First-principles data

| Crystal | Symmetry | System | Method | Net magnetic moment [μB/atom] |
|---|---|---|---|---|
| MnFeGe | Pmmn | at 6 GPa | DFT (PBEsol) | 1.5 |